We ran MACE-MPA-0 (machine-learned potential) on Sc3CuAl3Si2 (P-62m) and found that its G_Hill is 65.03 GPa, its Young's modulus E in the Hill approximation is 160.7 GPa, its single-crystal elastic constant C11 is 165.9 GPa, its single-crystal elastic constant C12 is 61.43 GPa, its single-crystal elastic constant C13 is 67.83 GPa and its single-crystal elastic constant C33 is 189.7 GPa.
We ran PET-OMAD-S (machine-learned potential) on FH5Li6 (C2/m, no. 12) and found that its G_Hill is 44.04 GPa, its Young's modulus E in the Hill approximation is 101.2 GPa, its largest normal-mode wavenumber at the simulation cell's Brillouin-zone center is 1045 cm-1, its formation energy referenced to the Fm-3m phases of LiF and LiH is 12.48 meV per atom, its Poisson's ratio ν_H in the Hill approximation is 0.149 and its longitudinal sound velocity v_l (polycrystalline) is 9.645 km/s.
We ran Hartree-Fock on Bi2ScAlO6 (R3) (remark: doubtful) and found that its G_Hill is 45.06 GPa, its Young's modulus E in the Hill approximation is 117.8 GPa, its largest normal-mode wavenumber at the simulation cell's Brillouin-zone center is 790.2 cm-1, its formation energy referenced to the R3c phases of BiAlO3 and BiScO3 is 22.73 meV per atom, its Poisson's ratio ν_H in the Hill approximation is 0.307 and its longitudinal sound velocity v_l (polycrystalline) is 4.708 km/s.
We ran PET-MAD-S 1.6 (machine-learned potential) on CdMg2Sc6Zn3 (Cmmm, no. 65) and found that its G_Hill is 37.82 GPa, its Young's modulus E in the Hill approximation is 94.87 GPa, its largest normal-mode wavenumber at the simulation cell's Brillouin-zone center is 264.5 cm-1, its formation energy referenced to the P4/mmm phases of MgSc2Zn and CdSc2Zn is -5.472 meV per atom, its Poisson's ratio ν_H in the Hill approximation is 0.254 and its longitudinal sound velocity v_l (polycrystalline) is 5.208 km/s.
We ran DFT (PBEsol) on Al2As2GaInPSb (Pm, no. 6) and found that its G_Hill is 33.20 GPa, its Young's modulus E in the Hill approximation is 84.69 GPa, its largest normal-mode wavenumber at the simulation cell's Brillouin-zone center is 402.1 cm-1, its formation energy referenced to the Pm phases of GaAl3As2PSb and GaIn3As2PSb is 0.043 meV per atom, its Poisson's ratio ν_H in the Hill approximation is 0.276 and its H_V (empirical estimate) is 5.012 GPa.
When Li4S5SeSi2 (P1, no. 1) is calculated with SevenNet-l3i5 (machine-learned potential), the G_Hill is 14.09 GPa, the Young's modulus E in the Hill approximation is 36.17 GPa, the largest normal-mode wavenumber at the simulation cell's Brillouin-zone center is 559.4 cm-1, the formation energy referenced to the Cc phases of Li2SiSe3 and Li2SiS3 is -2.184 meV per atom, the Poisson's ratio ν_H in the Hill approximation is 0.284 and the longitudinal sound velocity v_l (polycrystalline) is 4.646 km/s.
We ran PET-OMat-S (machine-learned potential) on Cd4Mg2SeTe5 (P3m1, no. 156) and found that its G_Hill is 12.81 GPa, its Young's modulus E in the Hill approximation is 34.32 GPa, its single-crystal elastic constant C11 is 56.12 GPa, its single-crystal elastic constant C12 is 26.89 GPa, its single-crystal elastic constant C13 is 23.59 GPa and its single-crystal elastic constant C33 is 60.90 GPa.
We ran PET-OMAD-S (machine-learned potential) on GaSc4InN6 (P3m1) and found that its G_Hill is 121.9 GPa, its Young's modulus E in the Hill approximation is 301.8 GPa, its single-crystal elastic constant C11 is 370.6 GPa, its single-crystal elastic constant C12 is 118.3 GPa, its single-crystal elastic constant C13 is 91.21 GPa and its single-crystal elastic constant C33 is 385.6 GPa.